Computed values

Calculations on Mn2AgSnSe4 (I-42m) with MACE-MPA-0 (machine-learned potential) yield a formation enthalpy of -0.4 eV per atom.
With DFT (LDA), we obtain for cubic SnNiV6 (Pm-3, #200) (remark: doubtful: it includes the strain energy of another functional's geometry) a formation enthalpy of 0.0 eV per atom.
With PET-OMAD-S (machine-learned potential), we obtain for tetragonal Ru2CaBGe2 (P4/mmm, #123) a formation enthalpy of -0.5 eV per atom.
With r2SCAN+D3(BJ)-ATM, we obtain for YAl2B5N8 (P3m1) a formation enthalpy of -0.4 eV per atom.
Calculations on monoclinic ZrSnSe3Te (Pm, #6) with rev-vdW-DF2 yield a formation enthalpy of -0.7 eV per atom.
With DFT-r2SCAN, we obtain for Fe2NiPb (P4/mmm) a formation enthalpy of 0.3 eV per atom.
Calculations on orthorhombic Bi2SnCd (Pmmn, #59) with MACE-MPA-0 (machine-learned potential) yield a formation enthalpy of 0.0 eV per atom.
Calculations on monoclinic Pb3MgTeSe3 (Pm, #6) with DFT-PBEsol yield a formation enthalpy of -0.6 eV per atom.